First-principles data

At the r2SCAN level, Ga migration by the vacancy mechanism in Ni2Si (space group Pnma) (on Ni's site, paired with a vacancy of Ni, axes b < a < c) shows a Bader charge of Ga in the lowest-energy configuration of 0.45 e, a magnetic moment of Ga in the lowest-energy state of 0 μB, a relaxation volume in the lowest-energy state of -0.1 Å^3, a d_min(Ga-Ni) in the lowest-energy configuration of 2.44 Å and a d_min(Ga-Si) in the lowest-energy configuration of 2.50 Å.

According to rev-vdW-DF2 on r2SCAN+rVV10 geometries, the reaction Si-O + NH3 → Si-NH2 + H-O of one molecule with one Si-O bond in amorphous La2Si2O7 (at one 1.63 Å bond picked for a low transition state, with the attacked Si bonded to 4 O, and the leaving O to 1 Si and 2 La at angles of 100° and 130° to the bond) (remark: not checked against measurements; a learned potential made the glass; other bonds change too; the search is unsure in glasses with a metal; includes a lasting rearrangement of the glass) has a reactant complex energy with respect to the isolated molecule and the empty glass of -0.39 eV.

At the HSE06 level, C_O with an additional H near the a-SiO2/a-InGaZnO4 interface, model 2 (in the amorphous InGaZnO4, 3.4 Å away from interface 2) (remark: one site in one model) shows a total spin magnetic moment (q = +2) of 1 μB and a Hirshfeld spin moment of the C atom carrying the most spin, charge state +2 of 0.48 μB.

At the HSE06 on r2SCAN+rVV10 geometries level, 2H-MoS2 (P63/mmc) with Te on 2.08% of the S sites (7.7×10²⁰ cm⁻³) (bulk layered crystal, periodic array of neutral dopants, at the undoped r2SCAN+rVV10 lattice, no spin-orbit coupling) (remark: not checked against measurements) shows an electron–dopant scattering potential (rms matrix element × cell volume) for states 1.32 Å⁻¹ apart and 0.00 eV from the band edge of 59 eV Å³.

At the r2SCAN molecular dynamics level, the recoil ejection of AlCl from the surface of rearranged form of amorphous Al2O3 with OH, then modified (OH replaced by Cl: 5.4 per nm²) (kick along the outward normal to the group fragment of 1 Al and 1 Cl as a whole with ligands that it shared with its neighbours, which has 3 Al-O and 1 Cl-Al bonds to the surface and whose Al lies 3.80 Å below the highest atom, 1.11 nm² cell at 0 K, one trajectory after a recoil of 28.84 eV) (remark: a learned potential made the glass) shows a kinetic energy of the fragment of 1 Al and 1 Cl along the normal (at 47.98 fs) of 11.07 eV, a kinetic energy of the fragment of 1 Al and 1 Cl along the normal (at 56.17 fs) of 10.24 eV, a kinetic energy of the fragment of 1 Al and 1 Cl along the normal (at 64.92 fs) of 9.56 eV, a kinetic energy of the fragment of 1 Al and 1 Cl along the normal (at 73.92 fs) of 9.10 eV, a kinetic energy of the fragment of 1 Al and 1 Cl along the normal (at 84.36 fs) of 8.78 eV and a kinetic energy of the fragment of 1 Al and 1 Cl along the normal (at 94.08 fs) of 8.59 eV.

At the optB86b-vdW on r2SCAN geometries level, vacancy-assisted Sc migration in PtAl2 (space group #225) (Al-site substitutional–vacancy pair, vacancy also on the Al site) (remark: not checked against measurements; activation energies built on it missed their lab check) shows an E_m (3D) of 0.92 eV and a highest saddle-point energy for solute jumps, relative to the most stable solute–vacancy pair of 0.42 eV.

At the r2SCAN level, an interstitial Mg atom in MoN (space group #62) shows a q_Bader(Mg) of 1.61 e, a Mg magnetic moment of 0 μB, a defect relaxation volume of 15.5 Å^3, a d_min(Mg-N) of 1.87 Å and a d_min(Mg-Mo) of 2.29 Å.

According to r2SCAN+rVV10//rev-vdW-DF2, the reaction cyclo[CH(SiI)CHCHCHCH]* → cyclo[CH(Si)CHCHCHCH]* + I* on Mo/Si-terminated tetragonal MoSi2(110) (remark: not checked against measurements) has a ΔE of reaction with adsorbates at infinite separation of 0.24 eV.

According to r2SCAN molecular dynamics, one impact of a neutral 5 eV Cl atom on freestanding graphene (θ = 0°, trajectory passing 1.10 Å from one outermost C and 1.11 Å from a second outermost C, substrate at 0 K) (remark: an atom too slow to escape was removed all the same; one trajectory, not a mean) has a kinetic energy of the remaining atoms at the end of the simulation (156 fs) of 2.95 eV, a potential energy change at the end of the simulation (156 fs) of 1.69 eV and an energy dissipated by the damping representing the surrounding solid by the end of the 156 fs run of 0.23 eV.

At the r2SCAN level, vacancy-assisted Cr migration in V2AlC (space group #194) (Al-site substitutional–vacancy pair, vacancy also on the Al site) (remark: this method missed its lab check) shows an E_a for diffusion at constant c_v of 1.05 eV.

At the RPBE level, diffusion of the Al self-interstitial along the coincidence interface of NiAl(110) with O-terminated α-quartz SiO2(0001) (periodic interface cell with 15:8 surface cells, 30° between the lattices, SiO2 strain 2.9% × 0.8%) (remark: the same calculation in r2SCAN missed its lab check; an idealized interface) shows an E_m along [001] of 1.71 eV and an E_m along [1-10] of 2.00 eV.

At the PBEsol level, Fe (space group #229) (under [110] uniaxial tensile stress) shows an initial modulus of elasticity of 291 GPa.